amorphous InGaZnO4 quenched at 3 K/ps, In atom (bonded to 5 O; to 6 O without the defect; 2.54 Å from the defect) at interstitial H (charge +1; as a hydroxyl; nearest metals Ga at 2.3 Å, In at 2.5 Å, In at 2.8 Å, In at 3.1 Å and Zn at 3.2 Å) | LAK on r2SCAN geometries (remark: such values missed their lab check, which had only other elements; a learned potential made the glass) | ¹¹⁵In quadrupolar coupling constant C_Q -126 MHz